Calculated properties

Fr2LuAgI2Br4 (I4/mmm) was studied in GGA-PBEsol (remark: doubtful: the cell and its end members may not have kept one structure), where its ΔH_mix relative to Fr2LuAgBr6 (Fm-3m) and Fr2LuAgI6 (Fm-3m) equals 5.485 meV/atom.